elpasolite YNaCs2Br6 by HSE => calculated smallest valence-to-conduction band separation at the same k-point 5.47 eV
AlTeI [Pnnm] by r²SCAN+rVV10 => E_form -0.64 eV atom⁻¹
triclinic RhNiSb2Te2 [P-1, no. 2] by GGA-PBEsol => volume 22.1 Å^3/atom
hexagonal InNiNd [P-62m, no. 189] by r²SCAN => ρ 8.23 g/cm^3, signed distance to the hull of all other phases (positive above) 0 meV/atom, density of states at the Fermi level 0.97 per eV per atom
BaHfSi3O9 [P-6c2] by r²SCAN => E_form -3.31 eV atom⁻¹
Chevrel phase Mo6CdS8 by r²SCAN => volume 18.5 Å^3/atom
Mg2PdAg [Fm-3m] by r²SCAN => volume 16.8 Å^3/atom
monoclinic cerium diphosphide [P21/c, no. 14], (10-2) face by r²SCAN+rVV10 => E_vac − EF 4.08 eV
Au3Cd [I4/mmm] by GGA-PBE => ρ 15.75 g/cm^3, signed distance to the hull of all other phases (positive above) -36 meV/atom, cohesion energy 2.61 eV atom⁻¹, density of states at the Fermi level 0.26 per eV per atom
cubic In7Pt3 [Im-3m, no. 229] by GGA-PBE => ρ 10.40 g/cm^3, signed distance to the hull of all other phases (positive above) 2 meV/atom, cohesion energy 3.70 eV atom⁻¹, density of states at the Fermi level 0.22 per eV per atom
trigonal Eu2CN2F2 [P-3m1, no. 164] by r²SCAN => ρ 5.48 g/cm^3, signed distance to the hull of all other phases (positive above) 2 meV/atom, cohesion energy 5.62 eV atom⁻¹
Ge: germanium with 1 B, 1 C and 1 H added, and 2 Ge removed, structure 2ba5be by our DFT code (PBEsol) => energy difference ΔE with respect to the starting configuration 0.10 eV
Ga-doped Si (10^18.8 cm⁻³) grown at 950 °C by VASP (PBEsol) => log₁₀(p/cm⁻³) 18.80, acceptor ionisation energy 0.0362 eV, common logarithm of the compensating charge per cubic centimetre 12.37, supersaturation expressed as a chemical potential difference -0.324 eV
rhombohedral Sc2CBr2 [R-3m, no. 166] by optB86b-vdW => E_form -1.25 eV atom⁻¹
Eu2SeF2 [I4/mmm] by r²SCAN => ρ 7.00 g/cm^3, signed distance to the hull of all other phases (positive above) 45 meV/atom, cohesion energy 5.07 eV atom⁻¹
CuInSe2, doped with 10^17.2 cm⁻³ Li, grown at 600 °C with anion share 1 and copper share 0.8 by VASP (PBEsol with hybrid band edges) (remark: a lower limit) => log₁₀(solubility/cm⁻³) 21.50